| crystal | symmetry | system | functional | remark | result |
|---|---|---|---|---|---|
| 2H-tungsten(IV) selenide | - | silver at the tungsten position, under the most favourable growth conditions for the dopant, Δμ_Ag = -0.16 eV and Δμ_W = -1.74 eV relative to the elemental phases | r2SCAN+rVV10 with HSE06 band edges | not checked against measurements | formation energy at the VBM for charge state +1 3.54 eV; formation energy at the VBM for charge state -2 5.62 eV; formation energy at the VBM for charge state -3 7.25 eV |
| zinc-blende GaSb | F-43m | interstitial N, in the growth that favours it most, with chemical potentials relative to the elements of -1.03 eV for N | r2SCAN+rVV10 with HSE06 band edges + a polaron self-interaction correction | an unsure finite-size correction; a lower state may be missing; not checked against measurements | formation energy at the VBM for charge state 0 3.65 eV |
| tungstenite (tungsten(IV) sulfide) | P6₃/mmc | boron at the sulfur position, μi = μi(pure element) for every species | HSE06 | not converged with the cell's size; not checked against measurements | formation energy at the VBM for charge state 0 4.16 eV |
| InAl₇N₈ | Cm | iridium at the aluminum position, chemically ordered alloy, 4b position with a first shell of 4 N at a mean radius of 1.90 Å, μ − μ_element = -1.17 eV for Ir and -3.06 eV for Al | r2SCAN with HSE06 band edges | an unsure finite-size correction; not checked against measurements | formation energy at the VBM for charge state +4 2.71 eV; formation energy at the VBM for charge state +3 1.97 eV; formation energy at the VBM for charge state -3 17.29 eV; formation energy at the VBM for charge state -4 22.18 eV |
| rutile MgF2 | P42/mnm | As on Mg's site, with the pure elements as reservoirs | HSE06 | not checked against measurements | formation energy at the VBM for charge state -3 33.00 eV |
| tetragonal zirconium(IV) oxide | - | interstitial silicon atom, growth conditions chosen to minimise the dopant's formation energy, Si chemical potential -0.1 eV referenced to the element | r2SCAN with HSE06 band edges | a lower state may be missing; an unsure finite-size correction; not checked against measurements | formation energy at the VBM for charge state +4 -12.35 eV; E_form (EF at midgap) -0.93 eV |
| IGZO | R3m | lithium at the gallium position, under the most favourable growth conditions for the dopant, Δμ_Li = -2.91 eV and Δμ_Ga = -3.76 eV relative to the elemental phases | r2SCAN with HSE06 band edges + a polaron self-interaction correction | not checked against measurements | formation energy at the VBM for charge state -1 3.98 eV; E_form (EF at midgap) 2.47 eV |
| zinc-blende boron nitride | - | yttrium at the boron position, μi = μi(pure element) for every species | HSE06 | a hybrid suits this metal reservoir poorly; not checked against measurements | formation energy at the VBM for charge state +1 9.42 eV |
| B4C | Cm | interstitial W, in the growth that favours it most, with chemical potentials relative to the elements of -0.78 eV for W | r2SCAN with HSE06 band edges | a lower state may be missing; not checked against measurements | formation energy at the VBM for charge state +2 5.42 eV; formation energy at the VBM for charge state +1 7.06 eV; formation energy at the VBM for charge state 0 8.73 eV; formation energy at the VBM for charge state -1 11.45 eV; formation energy at the VBM for charge state -2 14.63 eV; formation energy at the VBM for charge state -3 18.37 eV |
| zinc-blende AlAs | F-43m | Si on As's site, in the growth that favours it most, with chemical potentials relative to the elements of 0 eV for Si and -1.25 eV for As | r2SCAN with HSE06 band edges | not checked against measurements | formation energy at the VBM for charge state 0 1.29 eV; formation energy at the VBM for charge state -1 1.86 eV; E_form (EF at midgap) 0.82 eV |
| 3C-SiC | F-43m | Y on C's site, in the growth that favours it most, with chemical potentials relative to the elements of -1.62 eV for Y and -0.4 eV for C | r2SCAN with HSE06 band edges | not converged with the cell's size; the defect may not keep this charge in a larger cell; an unsure finite-size correction; not checked against measurements | formation energy at the VBM for charge state +5 7.35 eV |
| α-SnO | P4/nmm | Zr on Sn's site, in the growth that favours it most, with chemical potentials relative to the elements of -5.56 eV for Zr and 0 eV for Sn | r2SCAN+rVV10 with HSE06 band edges | an unsure finite-size correction; not checked against measurements | formation energy at the VBM for charge state +1 2.90 eV; E_form (EF at midgap) 3.04 eV |
| cubic indium monophosphide | F4̄3m | gallium at the indium position, under the most favourable growth conditions for the dopant, Δμ_Ga = -0.32 eV and Δμ_In = 0 eV relative to the elemental phases | r2SCAN+rVV10 with HSE06 band edges | not checked against measurements | formation energy at the VBM for charge state 0 0.17 eV; E_form (EF at midgap) 0.17 eV |
| monoclinic diarsenic triselenide | - | interstitial ruthenium atom, growth conditions chosen to minimise the dopant's formation energy, Ru chemical potential -1.39 eV referenced to the element | r2SCAN+rVV10 with HSE06 band edges | a lower state may be missing; an unsure finite-size correction; not checked against measurements | formation energy at the VBM for charge state +4 1.51 eV |
| alpha-Al2O3 | R-3c | P on Al's site, in the growth that favours it most, with chemical potentials relative to the elements of 0 eV for P and -2.95 eV for Al | r2SCAN with HSE06 band edges | an unsure finite-size correction; not checked against measurements | formation energy at the VBM for charge state -3 24.79 eV; formation energy at the VBM for charge state -4 32.03 eV |
| 2H-MoS2 | P63/mmc | I on S's site, in the growth that favours it most, with chemical potentials relative to the elements of -1.06 eV for I and -1.49 eV for S | r2SCAN+rVV10 with HSE06 band edges | not converged with the cell's size; the defect may not keep this charge in a larger cell; not checked against measurements | formation energy at the VBM for charge state -3 7.42 eV |
| zinc-blende aluminium antimonide | - | interstitial tantalum atom, growth conditions chosen to minimise the dopant's formation energy, Ta chemical potential -0.37 eV referenced to the element | r2SCAN+rVV10 with HSE06 band edges | a lower state may be missing; the defect may not keep this charge in a larger cell; not checked against measurements | formation energy at the VBM for charge state -2 7.61 eV |
| alpha-gallium sesquioxide | - | palladium at the gallium position, under the most favourable growth conditions for the dopant, Δμ_Pd = -0.08 eV and Δμ_Ga = -3.53 eV relative to the elemental phases | r2SCAN with HSE06 band edges | not checked against measurements | formation energy at the VBM for charge state +1 -1.47 eV; formation energy at the VBM for charge state 0 1.50 eV; formation energy at the VBM for charge state -1 4.96 eV; formation energy at the VBM for charge state -2 10.40 eV; E_form (EF at midgap) 0.85 eV |
| low quartz (silicon(IV) oxide) | - | cerium at the silicon position, under the most favourable growth conditions for the dopant, Δμ_Ce = -6.16 eV and Δμ_Si = -4.05 eV relative to the elemental phases | r2SCAN with HSE06 band edges | not converged with the cell's size; not checked against measurements | formation energy at the VBM for charge state +1 1.76 eV; formation energy at the VBM for charge state 0 2.67 eV; formation energy at the VBM for charge state -1 7.82 eV; formation energy at the VBM for charge state -2 16.26 eV; E_form (EF at midgap) 2.67 eV |
| α-Si3N4 | P31c | O on N's site, on the 6c site with 3 Si neighbours at a mean 1.73 Å, in the growth that favours it most, with chemical potentials relative to the elements of -4.67 eV for O and -2.23 eV for N | r2SCAN with HSE06 band edges | not checked against measurements | formation energy at the VBM for charge state +1 -1.34 eV; formation energy at the VBM for charge state 0 3.21 eV; formation energy at the VBM for charge state -1 7.11 eV; E_form (EF at midgap) 1.73 eV |
| zinc-blende GaP | F-43m | Al on Ga's site, in the growth that favours it most, with chemical potentials relative to the elements of -0.44 eV for Al and 0 eV for Ga | r2SCAN with HSE06 band edges | not checked against measurements | formation energy at the VBM for charge state 0 0.02 eV; E_form (EF at midgap) 0.02 eV |
| indium monoantimonide-I | - | sulfur at the antimony position, under the most favourable growth conditions for the dopant, Δμ_S = -1.04 eV and Δμ_Sb = -0.03 eV relative to the elemental phases | r2SCAN+rVV10 with HSE06 band edges + a hydrogenic model with r2SCAN's band mass | an unsure finite-size correction; not checked against measurements | formation energy at the VBM for charge state 0 0.58 eV |
| sinoite (disilicon dinitride oxide) | - | phosphorus at the nitrogen position, under the most favourable growth conditions for the dopant, Δμ_P = -0.11 eV and Δμ_N = -2.11 eV relative to the elemental phases | r2SCAN with HSE06 band edges | not converged with the cell's size; an unsure finite-size correction; not checked against measurements | formation energy at the VBM for charge state +2 1.42 eV |
| B-Nb2O5 | C2/c | Ru on Nb's site, in the growth that favours it most, with chemical potentials relative to the elements of -1.39 eV for Ru and -7.36 eV for Nb | r2SCAN with HSE06 band edges | not checked against measurements | formation energy at the VBM for charge state +3 -2.63 eV; formation energy at the VBM for charge state +2 -1.67 eV; formation energy at the VBM for charge state +1 -0.49 eV; formation energy at the VBM for charge state 0 1.03 eV; formation energy at the VBM for charge state -1 3.68 eV; formation energy at the VBM for charge state -2 6.76 eV |
| tetragonal lead(II) titanate | - | chromium at the lead position, under the most favourable growth conditions for the dopant, Δμ_Cr = -2.1 eV and Δμ_Pb = 0 eV relative to the elemental phases | r2SCAN with HSE06 band edges | not checked against measurements | formation energy at the VBM for charge state +4 -1.22 eV; formation energy at the VBM for charge state +3 -1.79 eV; formation energy at the VBM for charge state +2 -0.33 eV; formation energy at the VBM for charge state +1 0.19 eV; formation energy at the VBM for charge state 0 1.74 eV; E_form (EF at midgap) 1.72 eV |
| ferroelectric orthorhombic hafnium(IV) oxide | - | interstitial arsenic atom, growth conditions chosen to minimise the dopant's formation energy, As chemical potential 0 eV referenced to the element | r2SCAN with HSE06 band edges | a lower state may be missing; an unsure finite-size correction; not checked against measurements | formation energy at the VBM for charge state +5 -5.42 eV; formation energy at the VBM for charge state +4 -3.04 eV |
| alpha-AlF3 | R-3c | C on F's site, in the growth that favours it most, with chemical potentials relative to the elements of 0 eV for C and -5.04 eV for F | r2SCAN with HSE06 band edges | not checked against measurements | formation energy at the VBM for charge state +1 1.44 eV; formation energy at the VBM for charge state 0 6.16 eV; formation energy at the VBM for charge state -1 12.91 eV; formation energy at the VBM for charge state -2 22.35 eV; E_form (EF at midgap) 6.16 eV |
| zinc-blende aluminum monophosphide | - | interstitial boron atom, growth conditions chosen to minimise the dopant's formation energy, B chemical potential -0.13 eV referenced to the element | r2SCAN with HSE06 band edges | a lower state may be missing; not checked against measurements | formation energy at the VBM for charge state +2 2.29 eV; formation energy at the VBM for charge state +1 2.97 eV; formation energy at the VBM for charge state 0 4.68 eV; formation energy at the VBM for charge state -1 6.84 eV; formation energy at the VBM for charge state -2 9.54 eV; E_form (EF at midgap) 4.11 eV |
| diamond-cubic germanium | - | manganese substitutional, μi = μi(pure element) for every species | HSE06 | an unsure finite-size correction; not converged with the cell's size; a hybrid suits this metal reservoir poorly; not checked against measurements | formation energy at the VBM for charge state 0 1.09 eV |
| lead zirconate titanate 50/50 | R3m | interstitial zinc atom, growth conditions chosen to minimise the dopant's formation energy, Zn chemical potential -0.79 eV referenced to the element | r2SCAN with HSE06 band edges | a lower state may be missing; not checked against measurements | formation energy at the VBM for charge state +2 -2.41 eV; formation energy at the VBM for charge state 0 4.34 eV; E_form (EF at midgap) 1.47 eV |
| wurtzite GaN | P63mc | interstitial Ru, in the growth that favours it most, with chemical potentials relative to the elements of -0.79 eV for Ru | r2SCAN with HSE06 band edges | a lower state may be missing; not checked against measurements | formation energy at the VBM for charge state +2 4.15 eV; formation energy at the VBM for charge state 0 9.16 eV; formation energy at the VBM for charge state -1 12.37 eV; E_form (EF at midgap) 7.36 eV |
| bixbyite yttrium sesquioxide | - | phosphorus at the yttrium position, 24d Wyckoff site, 6 O neighbors at an average of 2.28 Å, most favourable growth conditions, Δμ_P = -0.07 eV and Δμ_Y = -3.67 eV relative to the elemental phases | r2SCAN with HSE06 band edges | not checked against measurements | formation energy at the VBM for charge state +2 -3.93 eV; formation energy at the VBM for charge state +1 0.62 eV; formation energy at the VBM for charge state 0 3.50 eV; E_form (EF at midgap) 1.72 eV |